DFT results

hexagonal Nb2RuAl3 (10-10) (P63/mmc, no. 194), 13.4 Å thick film
functional: optB88-vdW
work function: 3.95 eV

AuInBi (P63mc), (11-20) surface, 9.0 Å film
functional: r²SCAN+SOC
remark: doubtful: it includes the strain energy of another functional's geometry
γ_surf: 0.34 J m⁻²

monoclinic HfNbSn2S8 (Pm, no. 6), 2D sheet, 2-layer slab
functional: rVV10
near-Fermi-level density of states (DOS, window half-width ≈ 0.2 eV): 0.355 states/eV per atom

hexagonal ZrTi2N3 (P-62c, no. 190)
functional: MACE-MPA-0 (machine-learned potential)
speed of sound (shear waves, polycrystal): 4.300 km/s
Debye temperature from elastic constants: 633.3 K

tetragonal Ag3Cu2 (I4/mmm, no. 139)
functional: r²SCAN+D4
near-Fermi-level density of states (DOS, window half-width ≈ 0.2 eV): 0.274 states/eV per atom

trigonal Mn2SnF6 (11-20) (P-31m, no. 162), 5.5 Å thick film
functional: DFT-HSE06
calculated VBM–CBM gap: 4.63 eV

trigonal GaB2P2Sb (P3m1, no. 156), As on the P site (next to 3 B and 1 Ga), 1 out of 8
functional: DFT-PBEsol
substitution energy: 0.07 eV

cubic CoNiAs (110) (F-43m, no. 216), 5.7 Å thick film
functional: DFT-HSE06
remark: doubtful: it includes the strain energy of another functional's geometry
γ_surf: 1.38 J m⁻²

cubic Fr3Bi (Fm-3m, no. 225)
functional: DFT-PBEsol
atomic volume: 51.6 Å³/atom

monoclinic PbCO2Cl (110) (C2/m, no. 12), 4.1 Å thick film
functional: DFT-HSE06
calculated smallest direct gap: 4.894 eV

orthorhombic GaAl6N7 (Imm2, no. 44), C on the N site (site 1 of 4), 7.14% C doping
functional: DFT-r2SCAN
lattice parameter along the a axis: 3.109 Å
b lattice parameter: 21.78 Å
c-axis lattice parameter: 4.423 Å
average of the 4 shortest interatomic distances from the doping site: 1.967 Å
relative change in mean atomic volume: 1.327 %

rhombohedral Ca4ZnSn2 (R-3m, no. 166), As on the Sn site, 1 out of 8
functional: SOGGA
calculated ε(lowest unoccupied) − ε(highest occupied): 0.000 eV

Pt4SeS3 (Pm-3m)
functional: DFT-PBEsol
near-Fermi-level density of states (DOS, window half-width ≈ 0.4 eV): 0.479 states/eV per atom
Hill shear modulus: 34.87 GPa
isotropic Young's modulus in the Voigt–Reuss–Hill (VRH) scheme: 97.95 GPa
highest Γ-point phonon frequency of the simulation cell: 251.1 cm⁻¹
Poisson's ratio from the Hill-averaged bulk and shear moduli: 0.404
longitudinal sound velocity vl (polycrystalline): 4.188 km/s

tetragonal CaSn2S3 (110) (I4/mmm, no. 139), 5.7 Å thick film
functional: optPBE-vdW
VBM depth below vacuum: 4.47 eV

cubic spinel Ge3N4, Ta on the Ge site (4-fold site), 1 out of 12
functional: DFT (LDA)
remark: doubtful: it includes the strain energy of another functional's geometry
substitution energy: -0.78 eV

monoclinic V2MoS6 (C2/m, no. 12), 2D sheet, 2-layer slab
functional: HSE12s
remark: doubtful
near-Fermi-level density of states (DOS, window half-width ≈ 0.2 eV): 0.210 states/eV per atom

orthorhombic Zr4Ti3SnO16 (Pmm2, no. 25)
functional: DFT-r2SCAN
direction-averaged hole mass mh (harmonic mean): 2.685 m_0

rhombohedral graphite (C) (R-3m), Ge substituting for C, 1 in 50
functional: DFT-r2SCAN
remark: doubtful: it includes the strain energy of another functional's geometry
substitution energy: 5.52 eV

trigonal CaY2Te3 (11-20) (P-3m1, no. 164), 10.9 Å thick film
functional: DFT-HSE06
near-Fermi-level density of states (DOS, window half-width ≈ 0.2 eV): 0.427 states/eV per atom

rhombohedral Ti2Cr2C3N (11-20) (R-3m, no. 166), 4.4 Å thick film
functional: DFT-HSE06
work function: 4.22 eV

orthorhombic NbRh (Pmma, no. 51), In on the Rh site (site 1 of 2), 1 out of 12
functional: r²SCAN+rVV10
near-Fermi-level density of states (DOS, window half-width ≈ 0.4 eV): 0.801 states/eV per atom

trigonal CoPtF6 (P-31c, no. 163)
functional: DFT-r2SCAN
maximum site-projected spin moment: 2.678 μB

rhombohedral SrMg2Rh (R3m, no. 160), Cd on the Mg site (site 1 of 2), 1 out of 16
functional: DFT-HSE06
near-Fermi-level density of states (DOS, window half-width ≈ 0.4 eV): 0.389 states/eV per atom

monoclinic Ca5Au2 (C2/c, no. 15)
functional: TASK
near-Fermi-level density of states (DOS, window half-width ≈ 0.4 eV): 0.717 states/eV per atom

triclinic PtCl2Br2 (P-1, no. 2), Te on the Br site, 1 out of 14
functional: HISS
calculated ε(lowest unoccupied) − ε(highest occupied): 1.735 eV
total magnetic moment per cell: 1 μB
maximum site-projected spin moment: 0.586 μB

orthorhombic Ti3Ni4Ge2Si2 (Immm, no. 71)
functional: vdW-DF-cx
near-Fermi-level density of states (DOS, window half-width ≈ 0.4 eV): 0.559 states/eV per atom

HfZrIr2W2 (Imm2)
functional: DFT (LDA)
remark: doubtful: the cell and its end members may not have kept one structure
energy relative to the composition-weighted average of HfZrW4 and HfZrIr4 in their F-43m forms: -68.17 meV per atom

monoclinic Fe2Ni5 (110) (C2/c, no. 15), 8.0 Å thick film
functional: DFT-r2SCAN
near-Fermi-level density of states (DOS, window half-width ≈ 0.2 eV): 0.731 states/eV per atom
spin polarisation of the electronic states near the Fermi level: -60.21 %
maximum site-projected spin moment: 3.195 μB

monoclinic MgNb3O8 (Cm, no. 8), Cl on the O site (site 2 of 8), 4.17% Cl doping
functional: DFT-r2SCAN
lattice parameter along the a axis: 12.79 Å
b lattice parameter: 3.934 Å
c-axis lattice parameter: 6.789 Å
average of the 3 shortest interatomic distances from the doping site: 2.496 Å
relative change in mean atomic volume: 2.612 %

hexagonal Zr3PtPd2Al3 (P-62m, no. 189)
functional: DFT-PBEsol
remark: without LO-TO splitting
highest Γ-point phonon frequency: 333 cm⁻¹

InVO4-V, P on the O site (2-fold site), 12.5% P doping
functional: DFT-r2SCAN
total magnetic moment per cell: 1 μB
maximum site-projected spin moment: 0.755 μB

monoclinic RbNa4I5 (C2/m, no. 12)
functional: DFT (LDA)
direction-averaged hole mass mh (harmonic mean): 0.849 m_0